DFT results

Compound, Space group, Case, Functional, Remark, Result
Ti₂TaBi, No. 123, "(110) surface, 9.8-Å-thick slab", HISS, -, work function Φ 4.28 eV
NbZnGa, No. 129, "(001) surface, 13.6-Å-thick slab", DFT (r2SCAN), -, density of states N(E) averaged over approximately EF ± 0.2 eV 0.462 states/eV per atom
BaZnIn₃, No. 107, "(100) surface, 4.7-Å-thick slab", r2SCAN+rVV10, -, density of states N(E) averaged over approximately EF ± 0.2 eV 0.524 states/eV per atom
Cu₂InAlS₃Se, No. 1, "Mn_Cu center (site 1 of 2), sublattice concentration 1/8", DD-RSH-CAM, "doubtful: the moment doesn't fit the electron count, so bands are partly filled on this k-mesh", theoretical widest band gap in the vicinity of the Fermi level 1.856 eV; theoretical electronic gap between occupied and empty levels 0.000 eV; total spin moment ms of the cell 4.75 μB; maximum local spin moment 4.508 μB
CaZrMn₄Si₄, No. 123, "Pb_Si center (site 2 of 2), sublattice concentration 1/16", DFT (r2SCAN), -, density of states N(E) averaged over approximately EF ± 0.4 eV 0.471 states/eV per atom; total spin moment ms of the cell 36.91 μB; maximum local spin moment 2.661 μB
Ir₇Al, No. 225, -, WC, -, density of states N(E) averaged over approximately EF ± 0.4 eV 0.813 states/eV per atom
BaYCuTe₃, No. 63, -, DFT (r2SCAN), -, theoretical widest band gap in the vicinity of the Fermi level 0.819 eV; theoretical electronic gap between occupied and empty levels 0.819 eV
Nb₆Al₇, No. 166, "Hg_Al center (6-fold site), sublattice concentration 1/28", DFT-PBEsol, -, substitution energy 0.31 eV
BaCaSn, -, "(001) film, about 10 Å thick", MVS, -, ionization potential (IP) 2.46 eV
NbAu₂, No. 191, "Ag_Nb center, sublattice concentration 1/9", DFT-PBEsol, doubtful, substitution energy 1.42 eV
Ti2V2C3, C2/m, "(010) surface, 4.5 Å film", hybrid DFT (HSE06), doubtful: it includes the strain energy of another functional's geometry, surface energy per unit area 3.58 J m⁻²
TaW₆Mo, No. 123, "neutral Mo_W center (site 3 of 3), 32-atom simulation cell", hybrid DFT (HSE06), -, density of states N(E) averaged over approximately EF ± 0.4 eV 0.309 states/eV per atom
HfNb₂TiO₈, No. 6, -, DFT (r2SCAN), -, length of lattice vector a 6.537 Å; unit cell dimension b 4.014 Å; unit cell dimension c 8.361 Å
In₂AsSb, No. 6, "neutral V_In center (site 6 of 6), 24-atom simulation cell, with respect to the elemental phases", DFT (LDA), doubtful: it includes the strain energy of another functional's geometry, energy of formation 3.25 eV
Pt₅Ni, No. 65, -, SevenNet-0 (machine-learned potential), -, V/N 15.0 Å^3/atom
GeO (germanium monoxide), No. 29, -, hybrid DFT (HSE06), -, theoretical widest band gap in the vicinity of the Fermi level 2.711 eV; theoretical electronic gap between occupied and empty levels 2.711 eV
MnAu3, P63/mmc, -, rev-vdW-DF2, not the ground state, theoretical VBM–CBM gap 0.00 eV
Ga2Al4N3P3, Cm, "neutral P-on-Ga antisite (4-fold site), 24-atom cell", DD-RSH-CAM, -, theoretical widest band gap in the vicinity of the Fermi level 1.014 eV; theoretical electronic gap between occupied and empty levels 1.014 eV
TiCoSi, No. 189, "Nb_Ti center, sublattice concentration 1/9", DFT (r2SCAN), -, length of lattice vector a 5.984 Å; unit cell dimension c 3.704 Å; ⟨d⟩ from the doped site to its 15 NNs 2.820 Å; volume change per atom 0.443 %
CrAl₄, No. 87, "(110) surface, 9.1-Å-thick slab", DFT-PBEsol, -, total magnetic moment per atom 0.16 μB/atom
SnPO₃F (tin(II) monofluorophosphate), No. 14, "isolated sheet, 1L", r2SCAN+rVV10, -, enthalpy of formation -2.23 eV per atom
Rh₂Pd₇, No. 162, "neutral Pd_Rh center, 27-atom simulation cell", DFT (r2SCAN), -, mean outward NN displacement Δr around the defect 0.014 Å; largest atomic shift in the host crystal 0.046 Å
V₂Pd₃, No. 139, "(110) surface, 7.6-Å-thick slab", r2SCAN+D3(BJ)-ATM, "doubtful: the run may have ended in a false, metastable or unconverged electronic or spin state", total magnetic moment per atom 0.89 μB/atom
Ca₂HgBr₆, No. 12, "isolated sheet, 3 layers thick", HSE06+D3(BJ), -, CBM depth below vacuum 4.68 eV